formula & space group & method & bulk modulus [GPa] & lab value \\
\hline
Zn₂PBr & #156 & SevenNet-l3i5+D3(BJ) (machine-learned potential) & 39 & - \\
AgLi₂ & #160 & PBE & 31 & - \\
CuNiSe₂S₂ & #10 & PBEsol & 98 & - \\
WRuO4 & Cmmm & PBEsol & 281 & - \\
CoPt2Ni & Cmmm & EAM (force field) & 224 & - \\
hafnium zirconate (HfZrO₄) & #119 & PBEsol & 187 & - \\
CdPbTe₂ & #166 & PBE & 43 & - \\
Mg4SiGe & P4/mmm & r2SCAN & 58 & - \\
InGaN2 & Pmn21 & CHGNet 0.3.0 (machine-learned potential) & 135 & - \\
ScY₃B₈ & #191 & MACE-MPA-0 (machine-learned potential) & 167 & - \\
GaIn₂AsSb₂ & #156 & PBEsol & 49 & - \\
NbTaP₂ & #44 & PET-MAD-S 1.6 (machine-learned potential) & 170 & - \\
AlSc₂YN₄ & #160 & PBE & 193 & - \\
VNbP₂ & #44 & PET-MAD-S 1.6 (machine-learned potential) & 173 & - \\
B2 AuMg & #221 & PBEsol & 94 & - \\
In4Sb3P & P-43m & PET-MAD-S 1.6 (machine-learned potential) & 47 & - \\
ZnCdCl₂Br₂ & #8 & PET-OMAD-S+D3(BJ) (machine-learned potential) & 27 & - \\
SnPbRb₂Cl₆ & #83 & PET-OMat-S (machine-learned potential) & 21 & - \\
CdMg₃Li₄ & #166 & PET-MAD-S 1.6 (machine-learned potential) & 29 & - \\
Ni₂Fe & #139 & EAM (force field) & 278 & - \\
Pd₄Sb₄Te₃Se & #146 & PET-MAD-S 1.6 (machine-learned potential) & 74 & - \\
AlGa₂In₃AsN₅ & #156 & PET-MAD-S 1.6 (machine-learned potential) & 131 & - \\
Si₂Te₃S & #5 & SevenNet-l3i5 (machine-learned potential) & 15 & - \\
SnSi₅GeC₅ & #6 & PBEsol & 161 & - \\
zirconium orthogermanate (ZrGeO₄) & #14 & PBEsol & 228 & ZrGeO4 (I41/a): bulk modulus 238 GPa \\
WZ aluminium arsenide & - & r2SCAN+D3(BJ)-ATM & 78 & AlAs (zincblende, F-43m): bulk modulus 77 GPa \\
SiGe7 & P-43m & PET-MAD-S 1.6 (machine-learned potential) & 65 & - \\
Nb₂Br₃Cl₅ & #1 & PBE+D3(BJ) & 16 & - \\
YScTa2O8 & P2 & PBEsol & 133 & - \\
Pb₂ZrHfBa₄O₁₂ & #139 & MACE-MPA-0 (machine-learned potential) & 123 & - \\
AgCu₃SO & #160 & PBE & 52 & - \\
ScInGaN3 & Cm & MACE-MPA-0 (machine-learned potential) & 123 & - \\